Within scalar-relativistic r2SCAN, an isolated system of one neutral nitrogen atom and one neutral gallium atom (lowest electronic state found, interaction energy divided by the bare nuclear Coulomb repulsion) (remark: not checked against measurements) is found to have a ratio of the interatomic potential to the unscreened nuclear Coulomb repulsion at 0.125 Å of 0.414, a ratio of the interatomic potential to the unscreened nuclear Coulomb repulsion at 0.15 Å of 0.358, a ratio of the interatomic potential to the unscreened nuclear Coulomb repulsion at 0.2 Å of 0.270, a ratio of the interatomic potential to the unscreened nuclear Coulomb repulsion at 0.25 Å of 0.211, a ratio of the interatomic potential to the unscreened nuclear Coulomb repulsion at 0.3 Å of 0.171 and a ratio of the interatomic potential to the unscreened nuclear Coulomb repulsion at 0.35 Å of 0.139.
an isolated pair of neutral Ar and Xe atoms (lowest electronic state found, the interaction energy over the bare nuclei's repulsion) was studied in scalar-relativistic r2SCAN (remark: this method missed its lab check on noble gases' repulsion below 80 eV), where its ratio of the interatomic potential to the unscreened nuclear Coulomb repulsion at 3.25 Å equals 3.3e-05, its ratio of the interatomic potential to the unscreened nuclear Coulomb repulsion at 3.5 Å equals 1.15e-05 and its ratio of the interatomic potential to the unscreened nuclear Coulomb repulsion at 3.75 Å equals 2.28e-06.
Within scalar-relativistic r2SCAN, an isolated pair of neutral Cr and Hg atoms (lowest electronic state found, the interaction energy over the bare nuclei's repulsion) (remark: not checked against measurements) is found to have a ratio of the interatomic potential to the unscreened nuclear Coulomb repulsion at 0.3 Å of 0.115, a ratio of the interatomic potential to the unscreened nuclear Coulomb repulsion at 0.35 Å of 0.0893, a ratio of the interatomic potential to the unscreened nuclear Coulomb repulsion at 0.4 Å of 0.0695, a ratio of the interatomic potential to the unscreened nuclear Coulomb repulsion at 0.45 Å of 0.0551, a ratio of the interatomic potential to the unscreened nuclear Coulomb repulsion at 0.5 Å of 0.0443 and a ratio of the interatomic potential to the unscreened nuclear Coulomb repulsion at 0.6 Å of 0.0292.
an isolated system of one neutral helium atom and one neutral silicon atom (lowest electronic state found, interaction energy divided by the bare nuclear Coulomb repulsion) was studied in scalar-relativistic r2SCAN (remark: not checked against measurements), where its ratio of the interatomic potential to the unscreened nuclear Coulomb repulsion at 0.05 Å equals 0.724, its ratio of the interatomic potential to the unscreened nuclear Coulomb repulsion at 0.07 Å equals 0.651, its ratio of the interatomic potential to the unscreened nuclear Coulomb repulsion at 0.1 Å equals 0.560, its ratio of the interatomic potential to the unscreened nuclear Coulomb repulsion at 0.125 Å equals 0.495, its ratio of the interatomic potential to the unscreened nuclear Coulomb repulsion at 0.15 Å equals 0.438 and its ratio of the interatomic potential to the unscreened nuclear Coulomb repulsion at 0.2 Å equals 0.350.
an isolated pair of neutral B atoms (lowest electronic state found, the interaction energy over the bare nuclei's repulsion) was studied in scalar-relativistic r2SCAN (remark: not checked against measurements), where its ratio of the interatomic potential to the unscreened nuclear Coulomb repulsion at 0.25 Å equals 0.308, its ratio of the interatomic potential to the unscreened nuclear Coulomb repulsion at 0.3 Å equals 0.247, its ratio of the interatomic potential to the unscreened nuclear Coulomb repulsion at 0.35 Å equals 0.200, its ratio of the interatomic potential to the unscreened nuclear Coulomb repulsion at 0.4 Å equals 0.164, its ratio of the interatomic potential to the unscreened nuclear Coulomb repulsion at 0.45 Å equals 0.137 and its ratio of the interatomic potential to the unscreened nuclear Coulomb repulsion at 0.5 Å equals 0.116.
Within scalar-relativistic r2SCAN, an isolated system of one neutral copper atom and one neutral iodine atom (lowest electronic state found, interaction energy divided by the bare nuclear Coulomb repulsion) (remark: not checked against measurements) is found to have a ratio of the interatomic potential to the unscreened nuclear Coulomb repulsion at 2.2 Å of -0.000304.
an isolated system of one neutral molybdenum atom and one neutral lead atom (lowest electronic state found, interaction energy divided by the bare nuclear Coulomb repulsion) was studied in scalar-relativistic r2SCAN (remark: not checked against measurements; lacks spin-orbit coupling, which matters here), where its ratio of the interatomic potential to the unscreened nuclear Coulomb repulsion at 1.8 Å equals 0.000377, its ratio of the interatomic potential to the unscreened nuclear Coulomb repulsion at 2 Å equals 0.000135, its ratio of the interatomic potential to the unscreened nuclear Coulomb repulsion at 2.2 Å equals 1.6e-05, its ratio of the interatomic potential to the unscreened nuclear Coulomb repulsion at 2.4 Å equals -3.64e-05 and its ratio of the interatomic potential to the unscreened nuclear Coulomb repulsion at 2.6 Å equals -6.51e-05.
an isolated pair of neutral Rb and Lu atoms (lowest electronic state found, the interaction energy over the bare nuclei's repulsion) was studied in scalar-relativistic r2SCAN (remark: not checked against measurements), where its ratio of the interatomic potential to the unscreened nuclear Coulomb repulsion at 0.35 Å equals 0.0829, its ratio of the interatomic potential to the unscreened nuclear Coulomb repulsion at 0.4 Å equals 0.0646, its ratio of the interatomic potential to the unscreened nuclear Coulomb repulsion at 0.45 Å equals 0.0513, its ratio of the interatomic potential to the unscreened nuclear Coulomb repulsion at 0.5 Å equals 0.0409, its ratio of the interatomic potential to the unscreened nuclear Coulomb repulsion at 0.6 Å equals 0.0257 and its ratio of the interatomic potential to the unscreened nuclear Coulomb repulsion at 0.7 Å equals 0.0168.